harmonic transition-state theory on r2SCAN+rVV10//rev-vdW-DF2 predicts that the reaction TiCpCl* → Ti(Cp)* + Cl* on Si/Ti-terminated C54-TiSi2(131) (axes a < b < c) (remark: the same calculation in rev-vdW-DF2 missed its lab check on barriers) has a 200 °C forward rate constant, log10(k/s⁻¹) of 0.9, a 300 °C forward rate constant, log10(k/s⁻¹) of 3.0, a 400 °C forward rate constant, log10(k/s⁻¹) of 4.5 and a log10 of the backward rate constant in site⁻¹ s⁻¹ at 300 °C and unit coverages of 9.1.
rev-vdW-DF2 predicts that NH2 adsorbed on the (10-15) face of ruthenium with an existing adlayer of 1.8 EtCp/nm² (A = 1.69 nm²) has a net QTAIM charge on the adsorbate of -0.36 e, a work-function difference between the surface with and without the adsorbate of -0.18 eV and a highest adsorbate normal-mode frequency (harmonic approximation) of 3436 cm-1.
r2SCAN+rVV10 gives the reaction SiCl4 → SiCl3* + Cl* (dissociative adsorption) on bare amorphous InGaZnO4 (1.16 nm² cell) (remark: one patch of a glass that a learned potential made) a length of the newly formed Si–O bond in the product of 1.60 Å and a length of the newly formed Cl–Zn bond in the product of 2.30 Å.
G0W0@ωB97X-D3(BJ)//ωB97X-D3(BJ) predicts that gaseous SbCl3(thf) (name: trichloro(tetrahydrofuran)antimony) has a vertical ionization energy from occupied level 1 (counted from the HOMO, degenerate levels as one) of 10.0 eV.